| Crystal | Space group | Method | Result |
|---|---|---|---|
| Y2GeO5 | Pnma | r²SCAN | Frohlich constant for electrons 1.85; electron polaron binding energy 136 meV; electron polaron mass 0.69 mₑ; hole Fröhlich coupling constant 5.03; hole polaron stabilization energy 386 meV; average longitudinal optical (LO) phonon energy 72 meV |
| bismuth oxide (Bi2O3) | Pbcn, orthorhombic | r²SCAN | Frohlich constant for electrons 2.13; electron polaron binding energy 98 meV; electron polaron mass 0.86 mₑ; hole Fröhlich coupling constant 4.06; hole polaron stabilization energy 191 meV; average longitudinal optical (LO) phonon energy 45 meV |
| yttrium zirconate pyrochlore | - | r²SCAN | Frohlich constant for electrons 2.58; electron polaron binding energy 187 meV; electron polaron mass 1.3 mₑ; average longitudinal optical (LO) phonon energy 70 meV |
| Sr3AgBiO6 | R-3c, rhombohedral | r²SCAN | Frohlich constant for electrons 2.05; electron polaron binding energy 101 meV; electron polaron mass 0.64 mₑ; hole Fröhlich coupling constant 6.95; average longitudinal optical (LO) phonon energy 48 meV |
| Hf7ZrO16 | I-4m2, tetragonal | r²SCAN | Frohlich constant for electrons 3.46; electron polaron binding energy 215 meV; electron polaron mass 2.6 mₑ; average longitudinal optical (LO) phonon energy 59 meV |
| BaYAgTe3 | P2_1/m, monoclinic | r2SCAN+rVV10 and r2SCAN | Frohlich constant for electrons 1.21; electron polaron binding energy 23 meV; electron polaron mass 0.54 mₑ; hole Fröhlich coupling constant 1.34; hole polaron stabilization energy 25 meV; m* (hole polaron) 0.65 mₑ |
| BaMoO4 | I41/amd | r²SCAN | Frohlich constant for electrons 4.10; electron polaron binding energy 172 meV; electron polaron mass 3.0 mₑ; average longitudinal optical (LO) phonon energy 40 meV |
| (H3O)2ZrF6 | C2/c, monoclinic | r2SCAN+rVV10 and r2SCAN | Frohlich constant for electrons 35.8; average longitudinal optical (LO) phonon energy 80 meV |
| ZnInGaSeS3 | P1, triclinic | r²SCAN | Frohlich constant for electrons 0.625; electron polaron binding energy 21 meV; electron polaron mass 0.24 mₑ; hole Fröhlich coupling constant 1.38; hole polaron stabilization energy 46 meV; average longitudinal optical (LO) phonon energy 33 meV |
| NASICON-type RbHf2(PO4)3 | - | r²SCAN | Frohlich constant for electrons 5.60; hole Fröhlich coupling constant 6.07; average longitudinal optical (LO) phonon energy 64 meV |
| lithium disilicate (Li2Si2O5) | Ccc2, orthorhombic | r²SCAN | Frohlich constant for electrons 1.91; electron polaron binding energy 191 meV; electron polaron mass 0.81 mₑ; average longitudinal optical (LO) phonon energy 97 meV |
| barium zinc oxysulfide (BaZnOS) | Cmcm, orthorhombic | r²SCAN | Frohlich constant for electrons 1.92; electron polaron binding energy 77 meV; electron polaron mass 0.65 mₑ; hole Fröhlich coupling constant 2.62; hole polaron stabilization energy 106 meV; m* (hole polaron) 1.6 mₑ |